First-principles data

| Compound | Symmetry | System | Theory | Remark | Result |
|---|---|---|---|---|---|
| gaseous Ni(CO)3(py) | - | name: tricarbonyl(pyridine)nickel | binary-encounter-Bethe (BEB) theory on Hartree-Fock orbitals with an ωB97M-V threshold | not checked against measurements; its ionization threshold is unsure; Hartree-Fock's electronic state may differ from DFT's | total EI cross section (50 eV) 19.3 Å²; total EI cross section (70 eV) 21.7 Å²; total EI cross section (100 eV) 22.3 Å²; total EI cross section (200 eV) 19.5 Å²; total EI cross section (500 eV) 12.5 Å²; total EI cross section (1000 eV) 7.88 Å² |
| NH2 on TiN(111) with surface NH groups at full coverage in the next nitrogen lattice positions | - | molecular adsorption, coverage 1.08 nm⁻² | r2SCAN+rVV10 | an idealized termination; at best metastable, as a reacted form is lower in r2SCAN+rVV10; a bond of the surface opens | deformation energy of the surface 2.86 eV; adsorbate deformation energy 0.03 eV; ΔE_int of the deformed adsorbate and slab -4.63 eV; nonlocal dispersion component of E_ads 0.00 eV; adsorption-induced change in zero-point energy 0.12 eV; highest adsorbate harmonic frequency 3617 1/cm |
| underdense amorphous InGaZnO4 of density 5.24 g/cm³ | - | Ga atom (bonded to 4 O; 3.08 Å from the defect) at an O vacancy holding one H (charge +1; as H on metal; the missing O was bonded to 1 In and 2 Zn; nearest metals Zn at 1.8 Å, In at 2.2 Å, Zn at 2.9 Å, Ga at 3.1 Å and Ga at 3.2 Å) | r²SCAN | such values missed their lab check; a learned potential made the glass | quadrupole interaction constant C_Q of the ⁷¹Ga nucleus 13.2 MHz; electric field gradient asymmetry parameter 0.85 |
| fcc Ir(111) / melt-quenched Ta3SiN2 (≈ 10 Å) / fcc Ir(111) trilayer | - | most stable of 3 small sampled cells, bottom-to-top order, close-packed rows aligned, the two electrodes aligned | RPBE | the same calculation in r2SCAN missed its lab check; a learned potential made the glass | W_sep (rigid) at the weakest rigid cut 3.15 J m⁻²; relaxed W_sep at the weakest rigid cut 2.98 J m⁻²; rigid W_sep at the lower Ir/Ta3SiN2 interface 4.83 J m⁻²; rigid W_sep between the Ta3SiN2 and the upper Ir 5.30 J m⁻² |
| O at the 22° (10 -9 -1 7)/(5 -11 6 7) asymmetric GB in hcp Ru | - | lowest-energy decoration found, 6.75 solute atoms per nm² | r²SCAN | - | minimum O-Ru distance 1.94 Å; average atoms-in-molecules (AIM) charge of the O solutes -0.95 e; mean Voronoi cell volume of solute O 11.4 Å3 |
| a shorted capacitor of wurtzite AlN (0001) between MoO2-ended SrMoO3(001) electrodes | - | 8 cation planes thick, cubic perovskite SrMoO3 strained to fit the film, single domain | LDA on r2SCAN+rVV10 geometries | the same calculation in HSE06 missed its lab check; an electrode reconstructed; an interface reacted; sensitive to spin | Schottky barrier for electrons Φ_Bn (P away from the contact) 3.16 eV; n-type Schottky barrier with polarisation pointing towards the interface 1.97 eV; hole injection barrier at the electrode from which the polarization points away 1.12 eV; hole Schottky barrier height with polarization pointing toward the interface 2.32 eV |
| α-cristobalite SiO2(101) with 4.9 single silanols per nm² | - | C atom (in C9H23HfN3; bonded to 3 H and N; C-N 1.46 Å) of the adsorbed product of the step O-Hf(NEtMe)3* + H → O-Hf(NEtMe)2(NMeCHMe)* + H2 (earlier: Hf(NEtMe)4 binds at O-H and loses NEtMe as HNEtMe), coverage 0.61 per nm² | PBEsol ΔSCF on r2SCAN+rVV10 geometries | its lab check passed, but had no case like this; the product may have lower forms | C 1s XPS binding energy referred to the vacuum level of the surface before adsorption and calibrated to a single measured peak 291.18 eV |
| amorphous indium gallium oxide with an atomic In:Ga ratio of 1:5 | - | O atom (bonded to 1 In and 2 Ga at 1.85 to 2.13 Å) (the 2nd highest in coupling of 3 such), melt-quench model no. 2, without defects | LAK on r2SCAN geometries | such values missed their lab check; a learned potential made the glass | ¹⁷O C_Q 5.44 MHz |
| metallic rhodium | Fm-3m | open [11-2] step on the (111) surface, obtained from the unreconstructed stepped (132) surface with single-layer steps and 5.3 Å terraces | RPBE on rescaled PBEsol geometries | the same calculation in r2SCAN+rVV10 missed its lab check | E_step per period along the step 884 meV; formation energy per unit length of step edge 187.6 meV/Å |
| Mn adatom on free-standing 1L 1H-TaS2 with one top-face S atom exchanged for O | - | adsorption geometry, approach from the underside | rev-vdW-DF2 | - | Q_B(Mn) 0.85 e; shortest Mn-S distance 2.19 Å; shortest Mn-Ta distance 2.92 Å |
| polar o-HfO2 with 6.25% of the cations replaced by Pr and 1.56% of the O sites left vacant as compensation | - | 0 GPa, Hf30Pr2O63 quasirandom supercell, single configuration, single domain, 1-axis on the long axis, 3-axis on the polarization vector as defined from cubic fluorite | r2SCAN+rVV10 | not checked against measurements | C11 373 GPa; C22 382 GPa; C33 379 GPa; C23 127 GPa; C13 114 GPa; C12 145 GPa |
| ordered Hf0.5Zr0.5O2 | Pc | Pt_Hf defect, μ_tot(q = 0) = 0 μB, μ_tot(q = -1) = 1 μB | r²SCAN | such barriers missed their lab check, and real ones can be far lower | Marcus activation energy for electron capture by the defect in charge state 0 0.11 eV |